Simulation summary

Sr2AsCl (R-3m)
functional: GLLB-SC
average electron effective mass: 0.51 m_e

Au4Zn5 (I4/mmm), on the lattice of Cu4Zn5
functional: DFT (PBEsol)
calculated energy gap: 0.0 eV

Cu2HgSiTe4 (Pmn21)
functional: SevenNet-l3i5 (machine-learned potential)
E_f: -0.1 eV/atom

AuSbAs (P213), at 1 GPa
functional: r2SCAN meta-GGA
DOS within ~0.4 eV of EF: 0.383 states/eV per atom